Relaxed structures from a DFT study of interstitial H near the interface of Al2O3 on cation-terminated In0.5Ga0.5As(001)

They can include metastable forms and reference structures, such as a clean host or a free molecule. Learned potentials proposed many of the starting structures, and made any amorphous part.

A periodic cell (Al58As48Ga28H3In28O98, charge +1), relaxed in r2SCAN:
263
Lattice="11.849 0 0 0 11.7451 0 0.4268 0.5867 31.418" pbc="T T T"
In 6.543 5.633 0.02
In 0.479 0.11 0.064
Ga 9.11 3.136 0.102
O 7.902 10.602 0.133
Ga 2.678 3.313 0.242
In 11.444 6.611 0.277
In 6.152 0.065 0.455
Ga 2.929 9.172 0.863
Ga 8.997 9.282 0.856
As 4.4 4.748 1.515
As 7.666 1.816 1.66
As 10.274 4.716 1.663
As 7.554 7.474 1.747
As 1.699 1.671 1.828
As 1.565 7.472 1.834
As 10.569 10.786 1.892
As 4.443 10.637 2.007
In 0.071 3.227 3.118
In 5.943 3.277 3.074
Ga 9.041 0.376 3.225
Ga 3.126 6.09 3.189
Ga 8.904 6.082 3.243
In 6.022 8.971 3.282
In 0.105 9.122 3.32
Ga 3.029 0.357 3.395
As 1.711 4.644 4.635
As 7.658 10.55 4.625
As 4.483 1.811 4.719
As 10.331 1.851 4.714
As 7.541 4.638 4.693
As 4.356 7.603 4.732
As 10.316 7.582 4.678
As 1.709 10.557 4.795
In 6.059 0.257 6.127
In 0.118 6.137 6.111
Ga 8.98 9.088 6.129
In 11.911 0.323 6.157
Ga 3.061 3.23 6.155
Ga 8.944 3.241 6.18
In 5.998 6.148 6.165
Ga 3.051 9.092 6.225
As 7.613 1.741 7.642
As 1.691 1.768 7.628
As 4.403 4.689 7.643
As 10.344 4.7 7.616
As 1.672 7.611 7.642
As 7.603 7.642 7.615
As 4.441 10.573 7.638
As 10.327 10.562 7.612
Ga 3.054 0.293 9.078
Ga 8.982 0.278 9.091
In 6.012 3.221 9.093
In 11.929 3.224 9.095
Ga 3.043 6.151 9.088
Ga 8.986 6.178 9.06
In 6.009 9.092 9.107
In 11.913 9.093 9.082
As 7.624 4.718 10.542
As 1.661 10.575 10.54
As 10.347 1.741 10.578
As 4.407 1.761 10.563
As 1.663 4.72 10.564
As 4.412 7.596 10.568
As 10.343 7.607 10.571
As 7.62 10.555 10.567
In 6.051 0.324 12.006
Ga 3.029 3.247 11.984
Ga 8.995 3.263 11.996
In 6.039 6.161 12.049
Ga 2.996 9.063 11.957
Ga 8.97 9.068 12.008
In 11.94 0.277 12.064
In 11.937 6.163 12.077
As 4.387 10.536 13.345
As 1.656 1.845 13.484
As 7.633 1.838 13.472
As 4.41 4.68 13.479
As 10.315 10.505 13.496
As 10.359 4.671 13.557
As 7.656 7.607 13.551
As 1.652 7.676 13.555
Ga 3.067 0.294 14.74
In 6 9.166 14.837
Ga 9.007 0.335 14.861
Ga 3.028 6.132 14.908
In 5.969 3.212 14.978
Ga 9.014 6.117 15.046
In 11.932 3.237 15.105
In 11.794 9.018 15.077
As 1.612 10.724 16.208
As 4.487 1.515 16.318
As 7.431 10.837 16.289
As 4.499 7.592 16.354
As 10.385 1.583 16.5
As 7.689 4.524 16.496
As 1.763 4.742 16.494
As 10.349 7.466 16.723
Ga 2.901 9.082 17.406
Ga 8.829 9.259 17.435
Ga 3.073 2.947 17.634
In 6.32 6.297 17.745
H 6.411 8.804 17.825
In 0.452 0.5 18.034
Ga 8.913 2.82 18.01
O 1.536 8.031 18.154
In 6.056 0.509 18.282
In 0.531 6.206 18.345
O 7.113 8.338 18.317
O 1.635 2.149 18.587
O 7.874 1.502 18.924
O 4.359 3.357 18.939
H 9.653 3.728 19.024
O 2.841 10.046 19.088
O 8.781 10.145 19.122
O 3.391 6.041 19.513
O 4.319 0.737 19.593
Al 1.383 9.016 19.593
O 5.751 10.313 19.702
O 0.764 4.636 19.784
Al 4.587 4.847 19.812
O 6.092 5.839 19.777
O 11.527 9.348 19.839
Al 7.262 9.429 19.87
O 11.706 11.777 19.968
Al 1.178 2.965 20.083
Al 10.244 10.661 20.147
Al 4.049 10.826 20.158
O 11.819 6.963 20.471
Al 4.396 2.261 20.595
Al 8.045 1.479 20.748
O 11.488 2.515 20.816
O 6.304 2.201 20.89
O 2.292 8.334 20.947
Al 3.129 6.831 21.005
O 9.607 0.491 21.105
O 2.634 2.943 21.095
O 7.257 8.207 21.162
Al 0.492 5.522 21.27
Al 11.042 8.345 21.34
O 4.79 4.026 21.383
Al 6.236 6.719 21.356
O 9.607 9.545 21.399
O 8.597 3.098 21.499
Al 11.46 0.869 21.654
O 3.218 10.626 21.799
Al 10.325 3.295 21.949
Al 6.746 3.686 21.914
O 7.374 11.902 21.897
O 2.162 5.674 21.999
O 4.594 6.941 21.975
O 4.34 1.187 22.17
O 10.989 4.916 22.244
O 6.962 5.442 22.349
O 1.288 0.935 22.391
Al 3.094 4.087 22.453
O 9.939 7.396 22.469
Al 8.544 8.549 22.507
O 0.369 9.057 22.523
Al 2.187 9.254 22.474
Al 6.02 1.071 22.613
Al 9.015 11.49 22.81
Al 2.904 12.104 22.833
O 10.895 11.434 23.017
O 11.043 2.303 23.237
O 6.552 2.682 23.353
Al 10.305 6.037 23.506
O 1.63 3.754 23.608
O 2.918 8.103 23.631
O 4.194 4.751 23.702
O 8.588 9.961 23.668
Al 1.084 2.061 23.804
Al 3.837 6.56 23.823
O 7.635 7.687 23.815
Al 11.839 10.227 23.824
O 8.864 1.167 23.939
Al 7.281 5.993 24.049
O 1.828 10.339 24.065
O 8.969 5.177 24.235
O 2.831 1.296 24.362
O 11.786 6.364 24.441
O 6.208 12.188 24.368
Al 7.359 1.769 24.608
Al 1.212 5.112 24.738
O 5.329 6.814 24.722
Al 10.34 1.673 24.902
Al 8.201 8.935 25.1
Al 2.436 8.983 25.1
O 12.12 1.44 25.232
Al 5.069 4.622 25.248
O 6.824 4.77 25.243
O 11.047 9.552 25.236
O 2.663 5.946 25.251
O 6.385 9.535 25.384
O 9.499 7.555 25.545
Al 8.565 4.137 25.708
Al 11.434 7.77 25.711
O 10.27 3.357 25.771
Al 3.721 1.45 25.894
Al 5.428 8.153 25.898
Al 6.105 11.213 25.854
O 4.662 3.006 25.968
O 7.863 2.514 26.067
O 1.275 8.314 26.211
O 3.76 8.748 26.216
O 9.771 0.491 26.264
O 1.067 4.298 26.312
O 4.596 11.785 26.532
O 8.616 9.692 26.695
Al 10.309 10.501 26.705
Al 0.764 1.04 26.846
O 4.562 5.347 26.899
Al 2.651 5.098 27.03
O 2.419 1.481 27.128
Al 11.445 3.661 27.092
Al 9.401 6.644 27.056
O 11.166 6.563 27.052
O 6.602 7.46 27.078
O 12.119 11.166 27.064
O 6.971 12.045 27.199
O 8.752 5.032 27.253
Al 8.485 1.266 27.369
Al 2.626 8.089 27.601
Al 4.889 3.65 27.744
O 11.569 2.062 27.866
O 1.942 6.447 27.983
Al 7.65 8.828 28.037
Al 5.628 6.322 28.128
O 3.136 3.801 28.212
O 10.84 9.443 28.212
O 4.192 7.548 28.405
O 6.068 9.702 28.428
Al 5.44 12.085 28.358
O 4.941 2.074 28.467
O 8.829 2.654 28.538
O 6.297 4.603 28.474
Al 12.132 6.2 28.454
O 8.885 7.457 28.465
Al 12.23 10.407 28.625
Al 8.042 4.21 28.724
O 11.772 4.489 28.687
O 1.979 9.515 28.689
Al 3.107 1.942 28.764
O 9.26 12.035 28.811
O 3.734 11.889 29.145
Al 10.576 1.407 29.229
Al 5.212 8.558 29.431
Al 10.008 8.467 29.464
O 8.449 9.492 29.523
O 6.212 7.11 29.741
O 11.45 7.178 29.683
O 11.767 11.767 29.721
Al 3.041 10.464 29.766
Al 8.101 11.152 29.794
O 6.542 12.013 29.831
O 1.741 2.126 29.917
Al 0.656 3.531 30.024
O 8.346 4.746 30.435
O 10.908 2.673 30.57
O 4.196 9.371 30.587
H 4.148 3.253 30.693
O 1.506 4.65 31.067
O 10.475 8.814 31.182
O 2.151 10.773 31.249

A periodic cell (Al58As48Ga28H3In28O98, net moment 1 μB), relaxed in r2SCAN:
263
Lattice="11.849 0 0 0 11.7451 0 0.4268 0.5867 31.418" pbc="T T T"
In 6.544 5.638 0.016
In 0.493 0.099 0.08
Ga 9.107 3.131 0.091
O 7.904 10.6 0.136
Ga 2.692 3.312 0.243
In 11.445 6.615 0.281
In 6.154 0.068 0.455
Ga 2.938 9.165 0.864
Ga 8.999 9.281 0.86
As 4.406 4.753 1.503
As 10.274 4.711 1.649
As 7.669 1.819 1.651
As 7.554 7.475 1.739
As 1.708 1.675 1.824
As 1.57 7.471 1.83
As 10.574 10.786 1.887
As 4.446 10.637 2.001
In 0.075 3.23 3.112
In 5.949 3.285 3.069
Ga 9.048 0.381 3.219
Ga 3.133 6.091 3.184
Ga 8.908 6.082 3.233
In 6.028 8.975 3.278
In 0.113 9.125 3.319
Ga 3.034 0.359 3.391
As 1.717 4.647 4.619
As 7.665 10.556 4.606
As 4.488 1.815 4.702
As 10.336 1.856 4.703
As 7.546 4.646 4.682
As 4.362 7.605 4.72
As 10.32 7.582 4.658
As 1.714 10.565 4.787
In 6.067 0.264 6.111
Ga 3.068 3.236 6.142
In 0.125 6.143 6.098
Ga 8.988 9.092 6.113
In 11.918 0.332 6.156
Ga 8.951 3.249 6.171
In 6.008 6.158 6.163
Ga 3.059 9.099 6.217
As 7.614 1.75 7.616
As 1.699 1.783 7.611
As 4.41 4.692 7.621
As 10.355 4.709 7.595
As 1.674 7.62 7.619
As 7.615 7.657 7.599
As 4.453 10.583 7.614
As 10.33 10.565 7.589
Ga 9.002 6.19 9.048
Ga 3.068 0.306 9.061
Ga 8.982 0.285 9.067
In 6.022 3.231 9.083
In 11.938 3.239 9.087
Ga 3.052 6.161 9.065
In 6.023 9.112 9.097
In 11.918 9.103 9.069
As 4.421 1.772 10.546
As 10.341 1.75 10.535
As 1.676 4.739 10.541
As 7.638 4.73 10.511
As 4.423 7.606 10.526
As 1.674 10.588 10.501
As 10.354 7.621 10.559
As 7.626 10.578 10.554
Ga 3.013 9.076 11.921
In 6.063 0.346 12.017
In 11.939 0.289 12.013
Ga 3.047 3.269 11.971
Ga 9.002 3.27 11.973
In 6.059 6.186 12.017
Ga 8.973 9.083 12.003
In 11.963 6.186 12.074
As 4.393 10.537 13.314
As 1.646 1.857 13.423
As 4.433 4.716 13.449
As 7.643 1.869 13.471
As 10.37 4.68 13.511
As 7.651 7.626 13.528
As 1.704 7.69 13.535
As 10.337 10.53 13.458
Ga 3.064 0.313 14.681
In 5.984 9.173 14.847
Ga 8.997 0.322 14.85
Ga 3.087 6.161 14.929
In 5.984 3.273 14.977
Ga 9.03 6.128 15.007
In 11.822 9.035 15.021
In 11.963 3.268 15.058
As 4.455 1.566 16.243
As 1.627 10.734 16.18
As 7.428 10.822 16.246
As 10.383 1.653 16.443
As 4.552 7.607 16.417
As 7.678 4.62 16.5
As 1.775 4.766 16.475
As 10.372 7.501 16.625
Ga 2.868 9.055 17.38
Ga 8.76 9.213 17.393
Ga 3.061 2.963 17.588
In 6.527 6.521 17.842
In 0.422 0.547 17.942
Ga 9.002 2.984 17.985
O 1.491 8.021 18.148
In 6.153 0.695 18.166
In 0.404 6.196 18.262
O 7.56 8.207 18.515
O 1.641 2.146 18.562
O 7.99 1.7 18.925
O 4.353 3.285 18.932
H 9.828 3.918 18.918
O 8.891 10.331 18.955
H 5.54 9.338 19.07
O 2.846 9.994 19.096
O 3.415 6.003 19.495
O 4.413 0.629 19.647
Al 1.372 8.989 19.592
O 0.753 4.631 19.75
Al 4.612 4.805 19.757
O 6.106 5.797 19.789
O 5.714 9.923 19.824
O 11.537 9.381 19.933
O 11.708 11.814 19.897
Al 7.747 9.231 19.971
Al 1.174 2.963 20.052
Al 10.259 10.705 20.058
Al 4.028 10.759 20.184
O 11.737 6.938 20.447
Al 4.392 2.212 20.574
Al 8.062 1.502 20.719
O 11.494 2.512 20.829
O 6.306 2.186 20.899
Al 3.108 6.778 20.978
O 2.254 8.281 20.951
O 9.608 0.46 21.091
O 2.62 2.899 21.081
O 9.336 9.398 21.141
Al 0.459 5.507 21.229
O 7.213 8.098 21.277
Al 10.992 8.306 21.315
O 4.776 4.003 21.361
Al 6.187 6.657 21.368
O 8.602 3.093 21.522
Al 11.466 0.841 21.605
O 3.189 10.586 21.815
Al 6.727 3.674 21.915
O 7.378 11.906 21.887
Al 10.328 3.285 21.96
O 2.126 5.636 21.974
O 4.546 6.892 21.989
O 4.329 1.171 22.185
O 10.974 4.914 22.249
O 1.268 0.899 22.393
Al 3.083 4.059 22.422
O 6.929 5.412 22.391
O 9.927 7.417 22.509
Al 8.473 8.473 22.545
O 0.312 9.005 22.53
Al 2.142 9.207 22.473
Al 6.019 1.07 22.596
Al 8.991 11.503 22.801
Al 2.892 12.082 22.828
O 10.873 11.366 22.94
O 11.03 2.288 23.255
O 6.544 2.672 23.359
Al 10.299 6.029 23.519
O 1.624 3.722 23.606
O 2.888 8.07 23.633
O 8.616 9.927 23.622
O 4.174 4.719 23.692
Al 1.062 2.036 23.795
Al 3.825 6.532 23.798
Al 11.812 10.196 23.814
O 7.635 7.663 23.907
O 8.865 1.144 23.953
Al 7.251 5.972 24.078
O 1.791 10.297 24.06
O 8.958 5.178 24.258
O 2.811 1.255 24.366
O 6.212 12.172 24.362
O 11.781 6.345 24.454
Al 7.353 1.756 24.604
Al 1.206 5.084 24.729
O 5.317 6.79 24.708
Al 10.33 1.677 24.922
Al 8.226 8.937 25.112
Al 2.424 8.957 25.096
O 12.107 1.414 25.233
Al 5.046 4.599 25.239
O 2.655 5.919 25.247
O 11.039 9.553 25.248
O 6.804 4.746 25.266
O 6.395 9.534 25.38
O 9.523 7.56 25.569
Al 8.553 4.129 25.72
Al 11.433 7.756 25.723
O 10.264 3.353 25.788
Al 3.709 1.43 25.888
Al 5.434 8.143 25.871
Al 6.104 11.208 25.853
O 4.644 2.988 25.967
O 7.865 2.499 26.06
O 1.271 8.301 26.223
O 3.761 8.728 26.203
O 1.062 4.277 26.311
O 9.77 12.232 26.28
O 4.595 11.774 26.532
O 8.617 9.698 26.701
Al 10.314 10.5 26.715
Al 0.761 1.029 26.845
O 4.551 5.334 26.894
Al 2.642 5.083 27.022
O 2.415 1.465 27.129
Al 11.444 3.653 27.102
O 11.17 6.539 27.064
Al 9.406 6.633 27.066
O 6.593 7.455 27.069
O 12.12 11.156 27.075
O 6.97 12.038 27.201
O 8.736 5.031 27.26
Al 8.48 1.267 27.38
Al 2.629 8.074 27.599
Al 4.879 3.641 27.741
O 11.567 2.049 27.87
O 1.944 6.432 27.983
Al 7.645 8.824 28.037
Al 5.618 6.318 28.119
O 3.127 3.787 28.21
O 10.842 9.434 28.215
O 4.188 7.539 28.408
O 6.064 9.698 28.423
Al 5.442 12.077 28.358
O 4.939 2.067 28.467
O 8.78 2.655 28.538
O 6.276 4.603 28.479
Al 12.136 6.188 28.466
O 8.881 7.455 28.467
Al 0.39 10.387 28.629
Al 8.019 4.212 28.729
O 11.776 4.476 28.696
O 1.987 9.5 28.69
Al 3.106 1.931 28.763
O 9.268 12.039 28.825
O 3.735 11.879 29.143
Al 10.611 1.371 29.245
Al 5.213 8.552 29.426
Al 10.005 8.463 29.467
O 8.447 9.492 29.52
O 6.218 7.11 29.729
O 11.451 7.173 29.685
O 11.784 11.743 29.73
Al 3.046 10.453 29.767
Al 8.104 11.152 29.799
O 6.543 12.006 29.83
O 1.738 2.109 29.915
Al 0.662 3.519 30.031
O 8.342 4.751 30.432
O 10.911 2.658 30.566
O 4.203 9.363 30.586
H 4.147 3.241 30.685
O 1.517 4.642 31.062
O 10.476 8.817 31.179
O 2.158 10.762 31.248

A periodic cell (Al58As48Ga28H3In28O98, charge -1), relaxed in r2SCAN:
263
Lattice="11.849 0 0 0 11.7451 0 0.4268 0.5867 31.418" pbc="T T T"
In 6.54 5.635 0.018
In 0.474 0.117 0.063
Ga 9.108 3.138 0.096
O 7.887 10.598 0.129
Ga 2.677 3.312 0.241
In 11.44 6.611 0.268
In 6.144 0.068 0.455
Ga 8.986 9.279 0.849
Ga 2.924 9.176 0.862
As 4.402 4.743 1.508
As 7.666 1.815 1.654
As 10.275 4.714 1.657
As 7.551 7.47 1.745
As 1.698 1.67 1.825
As 1.564 7.469 1.823
As 10.565 10.779 1.882
As 4.442 10.633 2.009
In 0.068 3.222 3.124
In 5.943 3.273 3.077
Ga 9.04 0.367 3.223
Ga 3.125 6.083 3.185
Ga 8.904 6.078 3.243
In 6.02 8.965 3.288
In 0.101 9.115 3.317
Ga 3.025 0.352 3.397
As 1.715 4.636 4.628
As 7.661 10.542 4.62
As 4.485 1.8 4.714
As 10.331 1.837 4.71
As 7.543 4.632 4.688
As 4.357 7.587 4.726
As 10.319 7.572 4.672
As 1.706 10.548 4.788
In 6.06 0.245 6.133
In 0.122 6.126 6.117
Ga 8.981 9.075 6.135
In 11.909 0.308 6.169
Ga 3.063 3.218 6.16
Ga 8.943 3.227 6.181
In 6 6.135 6.177
Ga 3.049 9.077 6.223
As 7.614 1.728 7.636
As 1.696 1.752 7.622
As 4.408 4.669 7.642
As 10.351 4.68 7.602
As 1.672 7.602 7.637
As 7.607 7.629 7.613
As 4.445 10.548 7.623
As 10.328 10.543 7.613
Ga 3.057 0.263 9.077
Ga 8.979 0.26 9.103
In 6.012 3.196 9.112
In 11.929 3.203 9.103
Ga 3.049 6.141 9.092
Ga 8.999 6.157 9.062
In 6.012 9.079 9.122
In 11.91 9.072 9.104
As 1.667 4.705 10.544
As 7.641 4.694 10.525
As 1.669 10.554 10.535
As 4.416 1.709 10.554
As 10.351 1.716 10.571
As 4.419 7.577 10.563
As 10.343 7.579 10.576
As 7.619 10.542 10.57
Ga 3.033 3.212 11.958
Ga 8.996 3.234 12.011
In 6.078 6.155 12.046
Ga 3.004 9.043 11.979
Ga 8.962 9.044 12.031
In 11.941 0.246 12.077
In 6.048 0.284 12.057
In 11.954 6.14 12.096
As 4.462 4.611 13.396
As 4.386 10.497 13.379
As 1.644 1.847 13.464
As 7.648 1.806 13.485
As 10.345 4.662 13.549
As 10.337 10.463 13.487
As 1.676 7.64 13.553
As 7.646 7.601 13.562
Ga 3.042 0.288 14.739
Ga 3.144 6.085 14.836
In 5.944 9.082 14.94
Ga 9.004 12.01 14.881
In 6.003 3.219 15.001
In 11.849 3.172 15.108
Ga 9.059 6.146 15.093
In 11.778 8.943 15.111
As 1.576 10.702 16.158
As 4.535 1.467 16.28
As 1.857 4.617 16.343
As 7.474 10.73 16.276
As 4.416 7.496 16.359
As 10.368 1.517 16.53
As 7.685 4.548 16.517
As 10.425 7.408 16.762
Ga 8.77 9.083 17.482
Ga 3.153 9.429 17.47
H 4.532 10.275 17.453
Ga 3.11 2.86 17.584
In 6.395 6.459 17.706
In 0.514 0.432 18.036
Ga 8.851 2.772 17.989
O 1.734 8.128 18.151
In 6.031 12.025 18.214
In 1.333 6.126 18.36
O 7.332 8.182 18.357
O 1.649 2.131 18.576
O 7.815 1.453 18.906
O 4.316 3.389 18.922
H 9.609 3.636 19.031
O 8.737 10.149 19.126
O 2.627 10.291 19.211
O 3.273 6.047 19.54
O 4.381 0.749 19.607
Al 1.363 9.043 19.59
O 6.004 5.917 19.745
Al 7.199 9.301 19.74
O 0.797 4.638 19.787
Al 4.561 4.885 19.771
O 11.484 9.334 19.793
O 5.703 10.246 19.773
O 11.67 11.765 19.954
Al 1.192 2.957 20.067
Al 10.195 10.643 20.099
Al 4.02 10.855 20.184
Al 4.421 2.296 20.555
O 12.007 7.054 20.578
Al 8.028 1.482 20.712
O 11.508 2.512 20.82
O 6.311 2.262 20.896
O 2.385 8.432 20.945
O 9.6 0.515 21.107
O 2.632 2.942 21.092
Al 3.106 6.883 21.057
O 7.249 8.216 21.182
Al 0.513 5.539 21.26
Al 6.23 6.739 21.329
Al 11.075 8.378 21.337
O 4.765 4.081 21.351
O 9.646 9.592 21.441
O 8.605 3.114 21.49
Al 11.456 0.843 21.607
Al 10.333 3.299 21.926
Al 6.789 3.713 21.9
O 3.274 10.687 21.884
O 7.37 11.962 21.916
O 2.184 5.686 22.036
O 4.591 6.941 21.984
O 4.344 1.292 22.178
O 10.992 4.929 22.206
O 6.977 5.466 22.326
O 1.277 0.944 22.391
Al 3.119 4.09 22.434
O 9.944 7.42 22.457
Al 8.538 8.581 22.479
O 0.396 9.136 22.503
Al 2.214 9.318 22.486
Al 6.022 1.136 22.597
Al 2.925 0.445 22.817
Al 9.01 11.511 22.788
O 10.891 11.489 23.052
O 11.038 2.367 23.264
O 6.569 2.738 23.36
Al 10.321 6.045 23.461
O 1.637 3.764 23.603
O 2.912 8.117 23.634
O 4.201 4.756 23.704
O 8.569 9.989 23.668
Al 1.049 2.087 23.783
Al 3.831 6.565 23.803
O 7.643 7.705 23.821
Al 11.844 10.265 23.824
O 8.861 1.183 23.949
Al 7.319 6.005 24.02
O 1.813 10.345 24.118
O 8.993 5.191 24.223
O 6.188 0.494 24.371
O 2.828 1.325 24.366
O 11.784 6.373 24.431
Al 7.361 1.799 24.599
Al 1.215 5.12 24.721
O 5.307 6.823 24.73
Al 10.341 1.684 24.887
Al 2.422 8.982 25.106
Al 8.199 8.956 25.085
O 12.119 1.46 25.233
Al 5.084 4.664 25.241
O 6.843 4.812 25.238
O 11.044 9.565 25.23
O 2.66 5.952 25.253
O 6.374 9.558 25.387
O 9.496 7.577 25.555
Al 8.571 4.155 25.7
Al 11.425 7.777 25.698
O 10.263 3.364 25.785
Al 6.102 11.243 25.838
Al 3.727 1.477 25.883
Al 5.418 8.17 25.886
O 4.671 3.036 25.969
O 7.854 2.537 26.07
O 1.265 8.311 26.224
O 3.75 8.756 26.226
O 9.775 0.505 26.27
O 1.064 4.311 26.305
O 4.599 11.812 26.539
O 8.61 9.71 26.69
Al 10.307 10.511 26.689
Al 0.771 1.052 26.835
O 4.564 5.367 26.904
Al 2.649 5.111 27.015
O 11.162 6.566 27.046
O 2.425 1.497 27.124
Al 11.449 3.667 27.085
Al 9.399 6.657 27.052
O 6.587 7.485 27.083
O 12.123 11.179 27.06
O 6.973 12.058 27.198
O 8.747 5.048 27.251
Al 8.485 1.283 27.36
Al 2.622 8.096 27.603
Al 4.888 3.667 27.736
O 11.58 2.071 27.868
O 1.944 6.451 27.986
Al 7.645 8.846 28.026
Al 5.621 6.34 28.128
O 3.134 3.815 28.206
O 10.838 9.456 28.206
Al 5.439 12.102 28.348
Al 12.13 6.207 28.443
O 4.184 7.56 28.421
O 6.069 9.72 28.441
O 4.941 2.093 28.469
O 8.83 2.668 28.537
O 6.295 4.619 28.477
O 8.879 7.468 28.462
Al 12.229 10.417 28.616
Al 8.041 4.223 28.716
O 11.77 4.496 28.684
O 1.977 9.526 28.693
Al 3.108 1.957 28.758
O 9.255 12.053 28.817
O 3.733 11.903 29.145
Al 10.579 1.414 29.222
Al 5.212 8.571 29.434
Al 10.005 8.479 29.455
O 8.45 9.506 29.514
O 6.209 7.122 29.746
O 11.45 7.187 29.673
O 11.767 11.773 29.718
Al 3.041 10.477 29.765
Al 8.092 11.164 29.787
O 6.537 12.032 29.828
O 1.741 2.133 29.913
Al 0.657 3.537 30.017
O 8.347 4.754 30.43
O 10.91 2.678 30.566
O 4.196 9.386 30.588
H 4.141 3.248 30.686
O 1.507 4.653 31.063
O 10.467 8.814 31.175
O 2.151 10.783 31.249
